LAK gives Ge₂ZnO₃ [C2/m, monoclinic] a formation energy of -1.31 eV/atom. PBEsol gives C15 ScAl2 [Fd-3m] a formation energy of -0.50 eV/atom. In experiments on it, the formation enthalpy is -141.6 kJ/mol (reaction calorimetry). PET-OMat-S (machine-learned potential) predicts that In₂Ga₂P₃As [R3m, rhombohedral] has a formation energy of -0.27 eV/atom. PBE gives δ-RbPbI₃ a formation energy of -1.20 eV/atom. PBE predicts that Ge₃Sn₃C₂ [R3m, rhombohedral] has a formation energy of 0.46 eV/atom. r2SCAN+rVV10 gives 211 MAX phase Zr₂AlC (remark: doubtful: it includes the strain energy of another functional's geometry) a formation energy of -0.78 eV/atom. PBE gives TaVO₅ [Pmm2, orthorhombic] a formation energy of -2.53 eV/atom. PET-MAD-S 1.6 (machine-learned potential) gives Y₂Ge₂Te₅ [P3m1, trigonal] (36% unlike-species pairs, P3m1 ordering) (remark: doubtful: it includes the strain energy of another functional's geometry) a formation energy of -0.88 eV/atom. r²SCAN predicts that AlIn₃O₆ [R32, rhombohedral] (38% unlike-species pairs, R3 ordering) has a formation energy of -2.19 eV/atom. PBEsol predicts that Li2MnF6 [P42/mnm] has a formation energy of -2.68 eV/atom. PBE gives Tl₄GaAlSb₆ [Pm, monoclinic] a formation energy of 0.06 eV/atom. r2SCAN+rVV10 predicts that SnSi₄Ge₅ [I4̄m2, tetragonal] (remark: doubtful: it includes the strain energy of another functional's geometry) has a formation energy of 0.05 eV/atom. PBEsol predicts that alpha-Si₃N₄ has a formation energy of -1.22 eV/atom. In experiments on Si3N4 (P31c), the formation enthalpy is -828.9 kJ/mol (α). PBE gives IrCu₄Al₇ [Pmmm, orthorhombic] a formation energy of -0.19 eV/atom. PET-OMat-S (machine-learned potential) predicts that Na₆NAs [P6̄m2, hexagonal] has a formation energy of -0.01 eV/atom. PBEsol gives RhIr₅Al₆ [P4/mmm, tetragonal] a formation energy of -0.97 eV/atom.